Computed values

We ran rev-vdW-DF2 on a sheet of Janus SSeSn [P3m1] (2 layers thick) (remark: doubtful) and found that its CBM depth below vacuum is 5.81 eV.

When an Ag atom occupying a Sb lattice site (Ag_Sb) in permingeatite (Cu3SbSe4) (1 of 4 replaced) is calculated with PBEsol, the electronic density of states near the Fermi level (within about 0.4 eV) is 0.472 states/eV per atom.

We ran r2SCAN on a Zr atom occupying a Nb lattice site (Zr_Nb) (15-fold site) in Nb6Zn7 [R-3m] (1 of 24 replaced) and found that its electronic density of states near the Fermi level (within about 0.4 eV) is 0.607 states/eV per atom.

When Zr6GeBi2 [P-62m] is calculated with PET-OMat-S (machine-learned potential), the frequency of the lowest Γ-point optical mode (negative values denote imaginary frequencies) is 73.22 1/cm.

When a (010)-oriented surface of CuInSTe [Cc] (12.4 Å thick) is calculated with HSE03, the CBM depth below vacuum is 3.97 eV.

We ran vdW-DF-C09 on a neutral vacancy on the Se sublattice (V_Se) (site 2 of 2) in Pt2S2Se4Ti [P-3m1] (36-atom simulation cell) and found that its electronic density of states near the Fermi level (within about 0.4 eV) is 0.362 states/eV per atom.

When a Se atom occupying a F lattice site (Se_F) in FLaS [P-6m2] (1 of 18 replaced) is calculated with RS-DDH, the net μ_spin per cell is 1 μB and the largest on-site spin moment is 0.288 μB.

We ran MS0 on B2RuTi2 [P4/mbm] and found that its electronic density of states near the Fermi level (within about 0.4 eV) is 0.217 states/eV per atom.